At the r2SCAN level, ScNbCo2Sb2 (Pmn21) shows a maximum polar-mode LO frequency ωLO of 313 cm-1. At the r2SCAN level, CaPO3 (P21/c) shows a maximum polar-mode LO frequency ωLO of 1172 cm-1. According to r2SCAN and HSE06, Na5Gd4Si4O16F (I-4) has a maximum polar-mode LO frequency ωLO of 1036 cm-1. According to r2SCAN+U and HSE06, Dy2Co(SO4)2(TeO3)2 (P-1) has a maximum polar-mode LO frequency ωLO of 1228 cm-1. At the r2SCAN+U and HSE06 level, CoCrO4 (Cmcm) shows a maximum polar-mode LO frequency ωLO of 1017 cm-1. According to r2SCAN, Li2CdSiO4 (Pmn21) has a maximum polar-mode LO frequency ωLO of 988 cm-1. At the r2SCAN+rVV10 and HSE06 level, La3AlVSe7 (P63) shows a maximum polar-mode LO frequency ωLO of 396 cm-1. According to r2SCAN and PBEsol+U, YbBi2O4Br (P4/mmm) has a maximum polar-mode LO frequency ωLO of 529 cm-1. At the r2SCAN level, ZnTiN2 (I-42d) shows a maximum polar-mode LO frequency ωLO of 818 cm-1. At the r2SCAN and r2SCAN+rVV10 level, Ga2AlTe3 (C2/m) shows a maximum polar-mode LO frequency ωLO of 302 cm-1. According to r2SCAN, LiZnPO4 (Pna21) has a maximum polar-mode LO frequency ωLO of 1152 cm-1. According to r2SCAN+U and HSE06, BaCaVF6 (P-31c) has a maximum polar-mode LO frequency ωLO of 487 cm-1. At the r2SCAN level, Mg2ZnS3 (Cc) shows a maximum polar-mode LO frequency ωLO of 418 cm-1. According to r2SCAN and r2SCAN+rVV10, orthorhombic MoO3 has a maximum polar-mode LO frequency ωLO of 1061 cm-1. At the r2SCAN level, HfS2 (P21/m) shows a maximum polar-mode LO frequency ωLO of 368 cm-1. According to r2SCAN, ZnC2O4 (P21/c) has a maximum polar-mode LO frequency ωLO of 1761 cm-1.